DFT results

At the LAK on r2SCAN geometries level, an O atom (bonded to 1 In, 2 Ga and 1 Zn; 3.40 Å from the defect) at an O vacancy holding one H (charge +1; as H on metal; the missing O was bonded to 2 In, 1 Ga and 1 Zn; nearest metals Zn at 1.9 Å, In at 2.2 Å, Ga at 2.4 Å, In at 2.6 Å and Zn at 3.1 Å) in In-Ga-Zn oxide (amorphous, 2:1:2 metal atomic ratio) (remark: such values missed their lab check; a learned potential made the glass) shows a ¹⁷O C_Q of -3.20 MHz.
At the HSE06 on r2SCAN geometries level, an O atom (bonded to 2 In and 1 Zn; 3.84 Å from the defect) at interstitial H (charge -1; as H on metal; nearest metals Zn at 1.8 Å, In at 1.8 Å, Ga at 2.3 Å, Zn at 2.6 Å and In at 3.5 Å) in amorphous In-Ga-Zn oxide (In:Ga:Zn = 3:1:2) (remark: such values missed their lab check; a learned potential made the glass; usually not the lowest form at this charge) shows a ¹⁷O C_Q of 5.22 MHz.
According to LAK on r2SCAN geometries, an O atom (bonded to 2 In, 1 Ga and 1 Zn at 1.93 to 2.27 Å) in amorphous In-Ga-Zn oxide (In:Ga:Zn = 2:1:3) (defect-free, quenched sample 1) (remark: such values missed their lab check; a learned potential made the glass) has a ¹⁷O C_Q of -2.34 MHz.
At the HSE06 on r2SCAN geometries level, an O atom (neighbours Ga at 1.79 Å (which has 3 O), In at 2.14 Å (5 O), In at 2.25 Å (6 O); 1.99 Å from the defect) at an O vacancy (charge +2; the missing O was bonded to 1 In and 2 Ga; nearest metals Ga at 2.2 Å, In at 2.5 Å, Ga at 2.7 Å, Ga at 3.2 Å and In at 3.7 Å) in a-InGaZnO4 model prepared by cooling at 3 K/ps (remark: such values missed their lab check; a learned potential made the glass; includes a lasting rearrangement of the glass) shows a ¹⁷O C_Q of 6.15 MHz and a ηQ of 0.37.
At the LAK on r2SCAN geometries level, an O atom (bonded to 3 In and 1 Zn at 2.07 to 2.34 Å) in In-Ga-Zn oxide (amorphous, 10:1:1 metal atomic ratio) (quenched, defect-free, sample ID 3) (remark: such values missed their lab check; a learned potential made the glass; the sign means little, as η is near 1) shows a ¹⁷O C_Q of -1.41 MHz.
According to r2SCAN with semicore states, an O atom (bonded to 2 In and 1 Ga at 1.84 to 2.14 Å) (the higher in coupling of 2 such) in a-InGaO (In:Ga = 1:1) (quenched, defect-free, sample ID 2) (remark: such values missed their lab check; a learned potential made the glass) has a ¹⁷O C_Q of 4.66 MHz.
According to DFT-r2SCAN, an O atom (bonded to 4 In; 3.66 Å from the defect) at an O vacancy holding two H (charge 0; as two H on metals; the missing O was bonded to 4 In; nearest metals In at 2.1 Å, In at 2.4 Å, In at 2.7 Å, In at 2.8 Å and In at 3.5 Å) in non-crystalline In2O3 (remark: such values missed their lab check; a learned potential made the glass; includes a lasting rearrangement of the glass) has a ¹⁷O C_Q of -3.23 MHz and a ηQ of 0.71.
At the LAK on r2SCAN geometries level, an O atom (bonded to 2 In, 1 Ga and 1 Zn; 3.13 Å from the defect) at interstitial H (charge +1; as a hydroxyl; nearest metals In at 2.6 Å, Zn at 2.6 Å, In at 2.6 Å, In at 2.6 Å and In at 2.7 Å) in In-Ga-Zn oxide (amorphous, 5:1:3 metal atomic ratio) (remark: such values missed their lab check; a learned potential made the glass) shows a ¹⁷O C_Q of -2.39 MHz.
At the HSE06 on r2SCAN geometries level, an O atom (bonded to 1 In, 1 Ga and 2 Zn; 2.45 Å from the defect) at an O vacancy holding one H (charge +1; as H on metal; the missing O was bonded to 2 Ga and 2 Zn; nearest metals Ga at 1.8 Å, Ga at 2.3 Å, Zn at 2.3 Å, Zn at 2.5 Å and Zn at 3.2 Å) in amorphous In-Ga-Zn oxide (In:Ga:Zn = 1:3:6) (remark: such values missed their lab check; a learned potential made the glass) shows a ¹⁷O C_Q of 3.88 MHz.
According to DFT-r2SCAN, an O atom (bonded to 1 In, 1 Ga and 2 Zn; 3.17 Å from the defect) at an O vacancy holding one H (charge +1; as H on metal; the missing O was bonded to 1 In, 1 Ga and 2 Zn; nearest metals Zn at 1.9 Å, In at 2.0 Å, Ga at 2.9 Å, Zn at 3.5 Å and Zn at 3.6 Å) in In-Ga-Zn oxide (amorphous, 5:1:6 metal atomic ratio) (remark: such values missed their lab check; a learned potential made the glass; includes a lasting rearrangement of the glass) has a ¹⁷O C_Q of 2.77 MHz and a ηQ of 0.89.
At the DFT-r2SCAN level, an O atom (bonded to 2 In and 1 Zn; to 2 In and 2 Zn without the defect; 2.23 Å from the defect) at interstitial H (charge -1; as a hydroxyl; nearest metals Zn at 2.3 Å, Zn at 2.3 Å, Zn at 2.5 Å, In at 2.7 Å and In at 3.1 Å) in amorphous In-Ga-Zn oxide (In:Ga:Zn = 4:2:3) (remark: such values missed their lab check; a learned potential made the glass; it may ionize in a larger cell; metals trap two of the electrons, and in HSE06 such forms are almost never as stable as charge +1) shows a ¹⁷O C_Q of 4.52 MHz and a ηQ of 0.70.
According to LAK on r2SCAN geometries, an O atom (bonded to 2 Ga and 1 Zn; 2.81 Å from the defect) at an O vacancy holding one H (charge -1; as H on metal; the missing O was bonded to 2 Ga and 2 Zn; nearest metals Ga at 1.1 Å, Ga at 1.7 Å, Zn at 2.5 Å, Ga at 3.2 Å and Zn at 3.4 Å) in a-GaZnO (Ga:Zn = 2:1) (remark: such values missed their lab check; a learned potential made the glass; metals trap two of the electrons, and in HSE06 such forms are almost never as stable as charge +1; includes a lasting rearrangement of the glass) has a ¹⁷O C_Q of 4.78 MHz.
At the LAK on r2SCAN geometries level, an O atom (bonded to 1 In and 3 Zn; 3.35 Å from the defect) at an O vacancy (charge +2; the missing O was bonded to 1 In, 1 Ga and 2 Zn; nearest metals Zn at 1.7 Å, Zn at 2.1 Å, Ga at 2.3 Å, In at 2.7 Å and Zn at 3.1 Å) in In-Ga-Zn oxide (amorphous, 1:1:4 metal atomic ratio) (remark: such values missed their lab check; a learned potential made the glass) shows a ¹⁷O C_Q of -2.22 MHz.
According to LAK on r2SCAN geometries, an O atom (of a hydroxyl; neighbours Zn at 2.11 Å (which has 5 O), In at 2.19 Å (6 O), In at 2.40 Å (6 O); H at 0.972 Å; 0.97 Å from the defect) at interstitial H (charge -1; as a hydroxyl; nearest metals Zn at 2.2 Å, Zn at 2.4 Å, In at 2.6 Å, In at 2.6 Å and In at 2.7 Å) in a-InZnO (In:Zn = 1:1) (remark: such values missed their lab check; a learned potential made the glass; metals trap two of the electrons, and in HSE06 such forms are almost never as stable as charge +1; includes a lasting rearrangement of the glass) has a ¹⁷O C_Q of -6.07 MHz and a ηQ of 0.30.
According to DFT-r2SCAN, an O atom (bonded to 3 In and 1 Ga; 3.65 Å from the defect) at an O vacancy holding one H (charge +1; as H on metal; the missing O was bonded to 2 In and 1 Ga; nearest metals In at 2.1 Å, In at 2.1 Å, Ga at 2.8 Å, Zn at 3.7 Å and Ga at 3.9 Å) in In-Ga-Zn oxide (amorphous, 2:1:1 metal atomic ratio) (remark: such values missed their lab check; a learned potential made the glass; includes a lasting rearrangement of the glass) has a ¹⁷O C_Q of 3.35 MHz and a ηQ of 0.30.
At the HSE06 on r2SCAN geometries level, an O atom (bonded to 3 Ga and 1 Zn; 3.84 Å from the defect) at an O vacancy (charge +2; the missing O was bonded to 1 In and 2 Ga; nearest metals Ga at 2.1 Å, Ga at 2.3 Å, Ga at 2.5 Å, In at 2.9 Å and Ga at 2.9 Å) in In-Ga-Zn oxide (amorphous, 1:4:1 metal atomic ratio) (remark: such values missed their lab check; a learned potential made the glass) shows a ¹⁷O C_Q of 3.09 MHz.
At the LAK on r2SCAN geometries level, an O atom (bonded to 3 Ga at 1.88 to 1.98 Å) in In-Ga-Zn oxide (amorphous, 1:2:1 metal atomic ratio) (quenched, defect-free, sample ID 1) (remark: such values missed their lab check; a learned potential made the glass) shows a ¹⁷O C_Q of 4.67 MHz.
At the LAK on r2SCAN geometries level, an O atom (bonded to 1 In and 3 Zn; to 2 In and 3 Zn without the defect; 3.25 Å from the defect) at an O vacancy (charge +2; the missing O was bonded to 1 In and 3 Zn; nearest metals Zn at 2.0 Å, Zn at 2.0 Å, Zn at 2.3 Å, In at 2.7 Å and In at 3.3 Å) in amorphous In-Zn oxide (In:Zn = 2:1) (remark: such values missed their lab check; a learned potential made the glass) shows a ¹⁷O C_Q of -0.88 MHz.
According to LAK on r2SCAN geometries, an O atom (bonded to 2 In and 1 Ga; 2.62 Å from the defect) at an O vacancy holding two H (charge +2; as one H on metal and a hydroxyl; the missing O was bonded to 3 In and 1 Zn; nearest metals Zn at 1.9 Å, In at 2.0 Å, In at 2.3 Å, In at 2.9 Å and Zn at 3.7 Å) in In-Ga-Zn oxide (amorphous, 1:1:2 metal atomic ratio) (remark: such values missed their lab check; a learned potential made the glass) has a ¹⁷O C_Q of 5.58 MHz.
According to DFT-r2SCAN, an O atom (bonded to 2 In and 1 Ga at 1.88 to 2.33 Å) in amorphous In-Ga oxide (In:Ga = 1:2) (defect-free, quenched sample 2) (remark: such values missed their lab check; a learned potential made the glass; the sign means little, as η is near 1) has a ¹⁷O C_Q of 4.83 MHz and a ηQ of 0.92.
At the LAK on r2SCAN geometries level, an O atom (bonded to 4 Zn; 3.60 Å from the defect) at interstitial H (charge -1; as H on metal; nearest metals Zn at 1.6 Å, Zn at 1.7 Å, Zn at 3.2 Å, Zn at 3.2 Å and Zn at 3.2 Å) in a-GaZnO (Ga:Zn = 1:5) (remark: such values missed their lab check; a learned potential made the glass; usually not the lowest form at this charge) shows a ¹⁷O C_Q of 1.71 MHz.
According to HSE06 on r2SCAN geometries, an O atom (bonded to 3 Ga at 1.85 to 1.92 Å) (the lower in coupling of 2 such) in non-crystalline Ga2O3 (quenched, defect-free, sample ID 2) (remark: such values missed their lab check; a learned potential made the glass) has a ¹⁷O C_Q of 5.79 MHz.
At the r2SCAN with semicore states level, an O atom (bonded to 2 In and 1 Ga at 1.81 to 2.15 Å) (the higher in coupling of 2 such) in amorphous In-Ga-Zn oxide (In:Ga:Zn = 3:2:1) (defect-free, quenched sample 1) (remark: such values missed their lab check; a learned potential made the glass) shows a ¹⁷O C_Q of 4.83 MHz.
At the HSE06 on r2SCAN geometries level, an O atom (bonded to 2 In and 2 Ga at 2.00 to 2.24 Å) in In-Ga-Zn oxide (amorphous, 2:3:1 metal atomic ratio) (quenched, defect-free, sample ID 2) (remark: such values missed their lab check; a learned potential made the glass; the sign means little, as η is near 1) shows a ¹⁷O C_Q of -2.09 MHz.
At the HSE06 on r2SCAN geometries level, an O atom (bonded to 2 In and 1 Ga; 2.97 Å from the defect) (the higher in coupling of 2 such) at interstitial H (charge -1; as H on metal; nearest metals In at 1.9 Å, In at 2.0 Å, In at 2.8 Å, In at 3.1 Å and In at 3.4 Å) in amorphous In-Ga-Zn oxide (In:Ga:Zn = 2:2:1) (remark: such values missed their lab check; a learned potential made the glass; usually not the lowest form at this charge) shows a ¹⁷O C_Q of 5.56 MHz.
According to DFT-r2SCAN, an O atom (bonded to 1 In and 3 Zn; 3.81 Å from the defect) at interstitial H (charge +1; as a hydroxyl; nearest metals Zn at 2.5 Å, Zn at 2.5 Å, Zn at 2.6 Å, Zn at 2.6 Å and Zn at 2.6 Å) in a-InZnO (In:Zn = 1:3) (remark: such values missed their lab check; a learned potential made the glass; includes a lasting rearrangement of the glass) has a ¹⁷O C_Q of -3.04 MHz and a ηQ of 0.46.
At the DFT-r2SCAN level, an O atom (bonded to 3 In at 2.05 to 2.08 Å) in amorphous In-Zn oxide (In:Zn = 5:1) (defect-free, quenched sample 1) (remark: such values missed their lab check; a learned potential made the glass) shows a ¹⁷O C_Q of 6.19 MHz and a ηQ of 0.29.
According to HSE06 on r2SCAN geometries, an O atom (bonded to 4 In; 3.29 Å from the defect) at an O vacancy (charge 0; the missing O was bonded to 2 In and 1 Zn; nearest metals In at 1.3 Å, In at 2.2 Å, Zn at 2.8 Å, Ga at 3.2 Å and In at 3.5 Å) in In-Ga-Zn oxide (amorphous, 3:1:1 metal atomic ratio) (remark: such values missed their lab check; a learned potential made the glass; includes a lasting rearrangement of the glass) has a ¹⁷O C_Q of 2.78 MHz.